DFT results

We ran DFT (PBEsol) on PdCuAuSn in Pmm2, No. 25 and found that its density of states within about 0.2 eV of the Fermi level is 0.385 states/eV per atom.

When LaTiO<sub>2</sub>S in P4/mmm, No. 123 is calculated with DFT-LDA, the density of states within about 0.2 eV of the Fermi level is 0.400 states/eV per atom.

When PtCoB<sub>2</sub> in P2<sub>1</sub>/m, No. 11 is calculated with DFT (PBEsol), the density of states within about 0.2 eV of the Fermi level is 0.510 states/eV per atom.

We ran optB88-vdW on GeSi<sub>2</sub>C<sub>2</sub>Sn in Imm2, No. 44 (ε_[010] = +0.5%, uniaxial) and found that its density of states within about 0.2 eV of the Fermi level is 0.263 states/eV per atom.

When TiTaC<sub>2</sub> in R-3m, No. 166 (under +5.4% shear between [11-20] and [0001]) is calculated with DFT (PBEsol), the density of states within about 0.2 eV of the Fermi level is 0.298 states/eV per atom, the mean Fermi velocity is 6.666 10⁵ m/s, the energy relative to the unstrained cell is 22.59 meV/atom and the shear stress is 13.00 GPa.

We ran LDA (VWN) on TaMoS<sub>2</sub>Se<sub>2</sub> in P3m1, No. 156 (at a pressure of 6 GPa) and found that its density of states within about 0.2 eV of the Fermi level is 0.460 states/eV per atom.

When WAl<sub>2</sub> in Fm-3m, No. 225 is calculated with DFT (PBE), the density of states within about 0.2 eV of the Fermi level is 1.153 states/eV per atom and the mean Fermi velocity is 3.764 10⁵ m/s.

We ran PW91 on BaRu<sub>2</sub>As<sub>2</sub> in I4/mmm, No. 139 (at a pressure of 20 GPa) and found that its density of states within about 0.2 eV of the Fermi level is 0.380 states/eV per atom.